Hf1 O4 Zr1 (P2$_1$), iron interstitial defect (Fe$_\text{i}$), ordered alloy | hybrid DFT (HSE06) (remark: a lower state may be missing; this method missed its lab check on levels) | zero-phonon line for hole capture in charge state +1 3.21 eV | relaxation energy E$_{rel}$ (hole capture, initial charge +1) 0.98 eV | mean phonon energy ħω for hole capture at q = +1 62 meV | lower limit of the Huang-Rhys parameter for hole capture at q = +1 15.8 | classical barrier height E$_b$ for nonradiative h⁺ capture at q = +1 1.28 eV | luminescence band maximum for radiative capture of a hole by the defect with charge +1 2.23 eV
tetragonal HfO$_2$, vanadium substitutional on hafnium | DFT (r2SCAN) (remark: a lower state may be missing; this charge state isn't settled) | local magnetic moment on the V atom in charge state -4, within its PAW sphere 2.49 Bohr magnetons
Ir1 Ta1 (Pmma) | LAK (remark: not checked against measurements; the lattice has imaginary phonons at 295 K in one or more functionals) | S$_F$, summed over both spins 34.2 Å⁻² | average Fermi velocity 5.34 ×10⁵ m/s | N(E$_F$) 0.712 states/(eV atom)
Dy2 O3 (Ia-3), potassium substitutional on dysprosium (K$_\text{Dy}$), substitutional site 8a, coordination number 6 with O ligands, mean bond length at the site 2.28 Å | r2SCAN with HSE06 band edges + a polaron self-interaction correction (remark: the host's gap may be too narrow; 4f levels left out) | (-1/-2) defect level above the top of the valence band 1.47 eV | (-1/-2) defect level below the bottom of the conduction band 3.99 eV